DFT results

When gaseous SF3Br (name: bromotrifluorosulfur) is calculated with ωB97X-D3(BJ), the largest F-S-F angle is 172 degrees.